Calculated properties

M-SbOF; HSE06+D3; calculated band gap 4.41 eV
InSiS3 (P1); r²SCAN; energy of formation -0.71 eV/atom
Sn2O3 (R-3), interstitial H; r²SCAN+rVV10, against HSE06's band edges (remark: relaxed again to a c axis 11% shorter than its try's); defect's deepest level, from the nearer band edge 1.33 eV; defect's donor level, below the conduction-band bottom 1.33 eV; defect's acceptor level, above the valence-band top 1.89 eV; formation energy of interstitial H⁺ at the valence-band top -0.02 eV
tetragonal AcNbO4 (I41/a, no. 88), (001) face; r²SCAN; adsorption energy of whole H2 in r2SCAN -0.10 eV